Computed values

Q: What does PBEsol give for Rh10RuFe in C2/m (remark: not the ground state)?
A: The energy relative to the composition-weighted average of RuRh5 and FeRh5 in their Cmmm forms is 0.203 meV per atom, the isotropic Poisson ratio (VRH) is 0.257, the longitudinal sound velocity vl (polycrystalline) is 6.405 km/s, the polycrystalline shear wave velocity is 3.666 km/s and the elastic Debye temperature θD is 511.1 K.